First-principles data

- PtPdGe2 [Pmc2_1]: PET-OMat-S (machine-learned potential) shear modulus (Hill average) 46.65 GPa, Young's modulus (Hill average) 125.2 GPa
- Si2GeSn [Cm], (010) surface, 7.7 Å film: GGA-PBEsol surface energy 0.78 J/m2
- rock-salt barium sulphide, (001)-oriented surface, 16.1 Å film: r²SCAN ionization energy 4.38 eV; vs experiment: BaS (cubic, Fm-3m): ionisation energy = 4.9 eV (298 K, photoelectric threshold)
- MoSiC2 [P3m1], substitutional Sb impurity at the Si site (Sb_Si) (site 2 of 2), 1 in 8: GGA-PBEsol lattice constant a 3.121 Å, lattice constant c 11.10 Å, mean distance from the doped site to its 4 nearest neighbours 2.090 Å, change in volume per atom 2.679 %
- hexagonal Gd2O3 [P-3m1], (0001) surface, 11.7 Å film: LDA+U largest spin moment on one atom 6.862 μB
- Ga4AlAs5 [Imm2], (100)-oriented surface, 8.1 Å film: r²SCAN surface energy 0.75 J/m2
- ZrNbN2 [P-6m2]: r²SCAN density of states within about 0.4 eV of the Fermi level 0.378 states/eV per atom
- hexagonal cadmium(II) telluride, (10-10)-oriented surface, 12.1 Å film: HSE06@PBE ionization energy 5.73 eV; vs experiment: CdTe (F-43m): ionisation energy = 5.9 eV (photoemission threshold)
- Zr2CN [P4/mmm], substitutional Hf impurity at the Zr site (Hf_Zr) (next to 2 C and 4 N), 1 in 16: revPBE density of states within about 0.4 eV of the Fermi level 0.237 states/eV per atom
- Pt4SSe7 [Pm]: r2SCAN+rVV10 density of states within about 0.4 eV of the Fermi level 0.170 states/eV per atom
- C40 niobium disilicide, substitutional As impurity at the Si site (As_Si), 16.7% As: WC density of states within about 0.4 eV of the Fermi level 0.312 states/eV per atom
- SnGeSe2 [P21/m]: rev-vdW-DF2 mean spacing of the layers 11.42 Å